Calculated properties

When Sn2Co3Mn3 (P-4m2) is calculated with revTPSS (remark: doubtful: it includes the strain energy of another functional's geometry), the ΔHf is 0.00 eV/atom. When ordered In0.25Ga0.75N (Cm) (under biaxial strain of +1% in the (100) plane) is calculated with PBE, the longest Ga–X distance (X = first-shell neighbor) is 2.058 Å and the εzz (z normal to the (100) plane) is -0.515 %. We ran r2SCAN on rock-salt vanadium carbide (Fm-3m) and found that its bulk modulus B is 325 GPa. When Fe2LaGe2 (I4/mmm) is calculated with r2SCAN, the V/N is 17.1 Å³/atom. When chalcopyrite CuGaSe2 (I-42d) is calculated with LDA, the calculated band gap Eg is 0.16 eV. Measurements on it find a band gap of 1.68 eV (chalcopyrite, 300 K). When ordered In0.5Sc0.5N (P3m1) is calculated with GW (G0W0@PBE), the calculated Eg (direct) is 1.855 eV. We ran PBE on ordered Sn0.2Si0.8 (C2) and found that its calculated band gap Eg is 0.66 eV. We ran CHGNet 0.3.0+D3(BJ) (machine-learned potential) on HfGeTi2O8 (P2) (+1.2% biaxial strain in the (001) plane) and found that its energy relative to the unstrained structure is 2.843 meV/atom and its direction-averaged in-plane stress σip (positive for tension) is 3.118 GPa.